DFT results

## Ni-Pd-Sn compound Ni2PdSn (space group P4/mmm)
DFT (PBEsol) results
volume per atom: 13.6 Å³/atom

## ZnLaAsN (space group R3m)
BLYP results
volume per atom: 22.4 Å³/atom

## Ta-Ru-Cu compound Ta3Ru4Cu (space group Pmmm), under uniaxial strain of +3% in the [001] direction
r2SCAN+SOC results
volume per atom: 15.2 Å³/atom

## PtHf2Se3STe2 (space group Cm), under biaxial strain of +2% in the (001) plane
SevenNet-l3i5+D3(BJ) (machine-learned potential) results
volume per atom: 24.9 Å³/atom